First-principles data

Task: estimate the r²SCAN+D3(BJ) result for a sheet of GeInS<sub>3</sub> (P-31m) (layer count 1).
Answer: theoretical min. direct gap 2.546 eV

Task: estimate the MACE-MPA-0 (machine-learned potential) result for Cr<sub>3</sub>Ni<sub>12</sub>Zn (P4/mmm).
Answer: polycrystalline shear modulus in the Voigt-Reuss-Hill approximation 104.2 GPa, aggregate Young's modulus Y (VRH) 264.8 GPa, elastic tensor component C<sub>11</sub> 289.4 GPa, elastic tensor component C<sub>12</sub> 144.0 GPa, elastic tensor component C<sub>13</sub> 144.7 GPa and elastic tensor component C<sub>33</sub> 290.9 GPa

Task: estimate the AM05 result for Mn4Co5Ni (P4/mmm).
Answer: mean density of states in a window of roughly ±0.4 eV centred on E<sub>F</sub> 1.229 states/eV per atom, near-E<sub>F</sub> spin polarization 10.71 % and maximum spin magnetic moment on a single atom 2.812 μ_B

Task: estimate the rev-vdW-DF2 result for Cu<sub>4</sub>Si (110) (I4/m) (slab thickness = 11.9 Å).
Answer: mean density of states in a window of roughly ±0.2 eV centred on E<sub>F</sub> 0.314 states/eV per atom

Q: What does r²SCAN give for Mg2B (P-3m1)?
A: The volume is 15.8 Å^3/atom.

Q: What does HSE06 give for AsBaF (Cmcm) (remark: doubtful)?
A: The mean density of states in a window of roughly ±0.2 eV centred on E<sub>F</sub> is 0.139 states/eV per atom.

Q: What does mBEEF give for CrSb<sub>3</sub>Se<sub>8</sub> (R-3m)?
A: The total magnetic moment per atom is 0.18 Bohr magnetons per atom.

Task: estimate the PBEsol result for lead on the thallium site in NaOTl (Pmmn) (site fraction 1/8) (remark: doubtful: the moment doesn't fit the electron count, so bands are partly filled on this k-mesh).
Answer: net spin magnetisation per cell 0.630 μ_B and maximum spin magnetic moment on a single atom 0.030 μ_B

Q: What does BLYP give for Ba<sub>3</sub>NiO<sub>4</sub> (R-3c)?
A: The maximum spin magnetic moment on a single atom is 1.235 μ_B.

Task: estimate the HSE06 result for a (100) film of Hf2IrCo2 (about 10 Å thick (on the ordered crystal's own axes), with Fe for the outermost Co) (remark: doubtful).
Answer: work function Φ 3.39 eV

Q: What does MACE-MPA-0 (machine-learned potential) give for a neutral oxygen vacancy (4-fold site) in HfLi<sub>2</sub>O<sub>6</sub>Te (R3) (relative to the pure elements, supercell of 70 atoms)?
A: The defect formation enthalpy ΔH<sub>f</sub> is 2.91 eV.

Q: What does r²SCAN give for ordered Hg<sub>0.4</sub>Zn<sub>0.6</sub>Se<sub>0.8</sub>Te<sub>0.2</sub> (Imm2)?
A: The theoretical min. direct gap is 0.205 eV.

Q: What does PBEsol give for palladium on the platinum site in BaGe<sub>2</sub>PtSn (I4mm) (site fraction 1/5)?
A: The mean density of states in a window of roughly ±0.4 eV centred on E<sub>F</sub> is 0.355 states/eV per atom.

Q: What does r²SCAN+D3(BJ) give for a sheet of C<sub>3</sub>N<sub>2</sub>H<sub>4</sub>I (C2/m) (layer count 1)?
A: The energy of cleavage is 0.26 J/m2.

Task: estimate the PET-MAD-S 1.6 (machine-learned potential) result for a neutral H interstitial in BaPtAl6 (P4/mmm) (32-atom cell, from the pure elements).
Answer: defect formation enthalpy ΔH<sub>f</sub> 0.11 eV

Q: What does MVS give for Ga2BN2As (Imm2) (remark: doubtful)?
A: The hole conductivity effective mass (directional harmonic mean) is 0.368 mₑ.

Q: What does r²SCAN+D3(BJ) give for tin on the arsenic site (site 2 of 2) in ordered InP<sub>0.4</sub>As<sub>0.6</sub> (F222) (site fraction 1/9) (remark: doubtful: it includes the strain energy of another functional's geometry)?
A: The substitution energy is 1.75 eV.

Q: What does optB88-vdW give for A15 IrNb<sub>3</sub>?
A: The mean density of states in a window of roughly ±0.4 eV centred on E<sub>F</sub> is 0.785 states/eV per atom.

Task: estimate the r²SCAN result for a neutral strontium antisite on the magnesium site (next to 8 Mg, 2 Sr and 2 Zn) in Mg<sub>4</sub>SrZn (Pmma) (supercell of 24 atoms).
Answer: mean outward relaxation of the nearest neighbours around the defect 0.164 Å and largest displacement magnitude among host-lattice atoms 0.299 Å

Q: What does PBEsol give for nitrogen on the carbon site (site 2 of 3) in C<sub>5</sub>Ta<sub>2</sub>Zr<sub>4</sub> (C2/m) (site fraction 1/15)?
A: The substitution energy is -1.72 eV.

Q: What does MS0 give for Al<sub>3</sub>Ca<sub>2</sub>MgZn<sub>4</sub> (P-4m2)?
A: The mean density of states in a window of roughly ±0.4 eV centred on E<sub>F</sub> is 0.407 states/eV per atom.

Task: estimate the HSE12s result for Ga substituting for Fe (next to 8 Fe) in Fe3Al (Fm-3m) (8.33% Ga).
Answer: mean density of states in a window of roughly ±0.4 eV centred on E<sub>F</sub> 0.423 states/eV per atom, near-E<sub>F</sub> spin polarization -64.06 %, net spin magnetisation per cell 29.89 μ_B and maximum spin magnetic moment on a single atom 3.133 μ_B

Q: What does r²SCAN give for AgBr<sub>4</sub>Cs<sub>2</sub>Li (P4mm)?
A: The formation energy from the elements is -1.67 eV atom⁻¹.

Task: estimate the r²SCAN result for a (100) film of P<sub>4</sub>SY<sub>5</sub> (parent-cubic {310} orientation, thickness of about 9 Å, with replacement of the outermost yttrium by indium).
Answer: theoretical bandgap energy 0.00 eV

Q: What does r²SCAN give for the (100) surface of Pd3Sn (I4/mmm) (6.1 Å film)?
A: The surface energy σ is 1.40 J/m2.

Q: What does r²SCAN give for CdGeInSe<sub>4</sub>Tl (I222)?
A: The theoretical bandgap energy is 0.60 eV.

Task: estimate the r²SCAN result for Al<sub>2</sub>FeRh<sub>3</sub> (P4/mmm).
Answer: cell parameter a 2.978 Å, unit-cell parameter c 8.977 Å, D<sub>calc</sub> 8.730 g/cc, mean nearest-neighbour distance 2.575 Å and shortest interatomic distance d<sub>min</sub> 2.567 Å

Task: estimate the r²SCAN result for fluorine on the boron site in BW (C2/c) (site fraction 1/14).
Answer: cell parameter a 3.166 Å, length of lattice vector b 8.535 Å, unit-cell parameter c 3.126 Å, mean distance between the dopant and its 2 nearest neighbours 2.175 Å and lattice volume change on a per-atom basis 2.059 %

Task: estimate the PBEsol result for CdZn4Te5 (Cm).
Answer: bulk modulus B<sub>0</sub> 48 GPa

Task: estimate the PBEsol+DMFT result for a neutral lithium antisite on the manganese site in Cu<sub>3</sub>LiMnS<sub>4</sub> (P-43m) (supercell of 36 atoms).
Answer: maximum long-time d-shell magnetic moment in the paramagnetic phase 2.292 μ_B and instantaneous d-shell moment (maximum over sites) 2.793 μ_B

Task: estimate the r²SCAN+D3(BJ)-ATM result for BeLiN (001) (P2<sub>1</sub>/c) (slab thickness = 11.8 Å).
Answer: surface energy σ 2.90 J/m2

Task: estimate the PBEsol result for a neutral cadmium vacancy (site 2 of 3) in ordered Cd<sub>0.5</sub>Zn<sub>0.5</sub>S (P3m1) (supercell of 36 atoms).
Answer: mean outward relaxation of the nearest neighbours around the defect -0.240 Å and largest displacement magnitude among host-lattice atoms 0.244 Å